Task: estimate the harmonic transition-state theory on rev-vdW-DF2 result for Mo(CO)₂(NO)* → Mo(CO)(NO)* + CO* on Mo(321) (remark: this method missed its lab check on barriers; the saddle has no imaginary mode on a rigid slab).
Answer: base-10 logarithm of the forward reaction rate constant in s⁻¹ at 200 °C 7.1, base-10 logarithm of the forward reaction rate constant in s⁻¹ at 300 °C 8.2, base-10 logarithm of the forward reaction rate constant in s⁻¹ at 400 °C 8.9 and log10 of the backward rate constant in site⁻¹ s⁻¹ at 300 °C and unit coverages 7.2

Q: What does harmonic transition-state theory on rev-vdW-DF2 give for the elementary step CCHCHCHC(C)CHC* + O* → CCHC(C)CHCCHC* + OH* on Ru(101̄1) (remark: this method missed its lab check on barriers)?
A: The 200 °C forward rate constant per site at unit coverages, log10(k/s⁻¹) is -0.4, the 300 °C forward rate constant per site at unit coverages, log10(k/s⁻¹) is 2.0, the 400 °C forward rate constant per site at unit coverages, log10(k/s⁻¹) is 3.7 and the log10 of the backward rate constant in site⁻¹ s⁻¹ at 300 °C and unit coverages is 3.1.

Task: estimate the harmonic transition-state theory on rev-vdW-DF2 result for the reaction RhCp(CO)2* → RhCp(CO)* + CO* on Rh(111) precovered with 1.3 (Cp) per nm² (1.57 nm² cell) (remark: this method missed its lab check on clean surfaces' barriers; it may split as it lands; may be too fast, as any rise to the separated fragments isn't counted).
Answer: base-10 logarithm of the forward reaction rate constant in s⁻¹ at 200 °C 11.7, base-10 logarithm of the forward reaction rate constant in s⁻¹ at 300 °C 11.9 and base-10 logarithm of the forward reaction rate constant in s⁻¹ at 400 °C 12.0